[r²SCAN+rVV10 in VASP] (2,4-dimethylpentadienyl)(ethylcyclopentadienyl)ruthenium adsorbed on amorphous SiO2 with 2.1 OSiMe3 and 2.1 OH per nm², coverage 0.69 per nm², intact (remark: not checked against measurements; distant slab atoms move, so it may depend on the cell's size; one small patch, and a learned potential made the glass; the surface is metastable, as it has a lower form): adsorption energy (negative if bound) = -0.88 eV